[G0W0@ωB97X-D3(BJ)//ωB97X-D3(BJ)] gaseous Si(NMe2)2(OEt), name: bis(dimethylamido)(ethoxo)silicon (remark: not checked against measurements): E_B of occupied level 13 (numbered from the HOMO, degenerate levels grouped) = 15.5 eV, E_B of occupied level 14 (numbered from the HOMO, degenerate levels grouped) = 16.3 eV, E_B of occupied level 15 (numbered from the HOMO, degenerate levels grouped) = 16.4 eV, E_B of occupied level 16 (numbered from the HOMO, degenerate levels grouped) = 17.3 eV, E_B of occupied level 17 (numbered from the HOMO, degenerate levels grouped) = 20.2 eV, E_B of occupied level 18 (numbered from the HOMO, degenerate levels grouped) = 20.9 eV
[G0W0@ωB97X-D3(BJ)//ωB97X-D3(BJ)] gaseous Ru(CO)(PH3), name: carbonyl(phosphine)ruthenium (remark: not checked against measurements; a ground state's spin is unsure): E_B of occupied level 13 (numbered from the HOMO, degenerate levels grouped) = 21.6 eV, E_B of occupied level 14 (numbered from the HOMO, degenerate levels grouped) = 33.6 eV